Simulation summary

GaZn₂NO₂ in Cmc2₁, no. 36; SevenNet-l3i5 (machine-learned potential); bulk modulus K 139 GPa
AlIn₆Sb₇ in I-4m2, no. 119, point defect Ge(In) (site 1 of 3), 1 of 12 replaced; optPBE-vdW (remark: doubtful: it includes the strain energy of another functional's geometry); substitution energy E_sub 0.8 eV